Calculated properties

| formula | symmetry | method | minimum optical phonon frequency ω_min at the Γ point (imaginary modes negative) [cm⁻¹] |
|---|---|---|---|
| Ca₃Ir₂Ge₄ | C2/m | SevenNet-l3i5 (machine-learned potential) | 48.76 |
| AgZn₂BO₄ | I4̄2m | PBEsol | 75.55 |
| Mg8Ag2In | Imm2 | MACE-MPA-0 (machine-learned potential) | 27.05 |
| SrAuAg | Pnma | PBEsol | 33.11 |